crystal  case  method  remark  log10 of the site-normalized net reaction rate in s⁻¹ at 150 °C, with competing channels neglected  log10 of the site-normalized net reaction rate in s⁻¹ at 250 °C, with competing channels neglected  log10 of the site-normalized net reaction rate in s⁻¹ at 350 °C, with competing channels neglected  log10 of the site-normalized net reaction rate in s⁻¹ at 450 °C, with competing channels neglected
a-Al$_{2}$O$_{3}$ with an OH site density of 7.2 sites/nm²  reaction O-H* + Si(nPr)Cl3 → O-Si(nPr)Cl2* + HCl (Si(nPr)Cl3 = trichloro(propyl)silane), 1.11 nm² cell, gas at 10 Pa  transition-state theory on optB88-vdW//r2SCAN+rVV10  r2SCAN+rVV10 missed its lab check on sticking probabilities; includes a surface proton's move; one patch of a glass that a learned potential made; other bonds change too; the slab has a lower form  4.3  4.1  3.5  2.8